Calculations on a Ga vacancy near the interface of Al2O3 on GaN(0001) (in GaN, 3.4 Å from interface 1 (GaN (0001), Ga face, against Al2O3), 4 N neighbours) with hybrid DFT (HSE06) (remark: one site in one model; a metastable level; this method missed its lab check) yield a vertical charge transition level above the GaN VBM (charge 0 → -1) of 2.00 eV, a relaxation energy after the vertical transition from charge 0 to -1 of 0.44 eV, a vertical charge transition level above the GaN VBM (charge -1 → 0) of 0.83 eV, a relaxation energy after the vertical transition from charge -1 to 0 of 0.73 eV and a mass-weighted distortion ΔQ (0/-1) of 3.2 amu^½ Å.